crystal & functional & remark & result \\
\hline
reaction Mo((CH3)3CNH)((CH3)3CN)(NH2)* + H* → Mo((CH3)3CN)(NH2)* + (CH3)3CNH2* on Mo/N-terminated β-Mo2N(001) & rev-vdW-DF2 & the saddle is only one stage's, and another may be higher; DFT didn't follow the whole path & molybdenum-nitrogen distance in the activated complex (bond being broken) 2.86 Å; length of the forming N-H bond in the transition state 1.05 Å; absolute value of the transition-state imaginary frequency, frozen slab 117 cm^-1; net Bader charge of the adsorbate at the transition state -0.45 e; ZPE difference between transition state and initial state 0.14 eV \\
dissociation of adsorbed Mo(CH$_3$C(CH$_2$)(CH$_3$)N)((CH$_3$)$_3$CN) into Mo((CH$_3$)$_3$CN)* and CH$_3$C(CH$_2$)(CH$_3$)N* on Mo(321) & rev-vdW-DF2 & - & molybdenum-nitrogen distance in the activated complex (bond being broken) 2.49 Å; absolute value of the transition-state imaginary frequency, frozen slab 75 cm^-1; net Bader charge of the adsorbate at the transition state -1.87 e; ZPE difference between transition state and initial state -0.05 eV \\
reaction Mo((CH3)3CN)(N(CH3)2)2* → Mo(N(CH3)2)2* + (CH3)3CN* on Si-terminated hexagonal MoSi2(10-11) & rev-vdW-DF2 & the saddle has no imaginary mode on a rigid slab & molybdenum-nitrogen distance in the activated complex (bond being broken) 2.56 Å; net Bader charge of the adsorbate at the transition state -1.45 e; ZPE difference between transition state and initial state -0.04 eV \\